First-principles data

## monoclinic C$_{2}$H$_{5}$K$_{2}$NO$_{5}$S$_{2}$ (space group P2$_{1}$/c, #14)
r2SCAN+rVV10 results
DOS effective mass m$_{d}$* of the conduction band: 2.8 m_e
N$_{c}$ at 300 K: 1.1e+20 cm⁻³
energy separation to the next conduction band: 0.00 eV
m$_{h}$: 21 m_e
hole DOS mass m$_{dh}$: 9.6 m_e
effective density of states in the valence band at 300 K: 7.4e+20 cm⁻³